DFT results

## InGaZnO4 (amorphous, quench rate = 3 K/ps), In atom (neighbours O at 2.13, 2.16, 2.18 and 2.19 Å; H at 1.78 Å; nearest metal Zn at 3.13 Å; 1.78 Å from the defect) at interstitial H (charge -1; as H on metal; nearest metals In at 1.8 Å, Zn at 2.5 Å, Ga at 2.9 Å, In at 3.1 Å and Ga at 3.1 Å)
r2SCAN meta-GGA results
remark: not checked against measurements; a learned potential made the glass; usually not the lowest form at this charge; includes a lasting rearrangement of the glass; without the cell's charged background, about 0.2 eV higher per unit of positive charge; with the core hole its sign may differ
initial-state In 1s binding-energy shift (relative to its element's mean in the defect-free film): -0.08 eV
initial-state In 1s binding-energy shift (relative to the same atom without the defect): -0.51 eV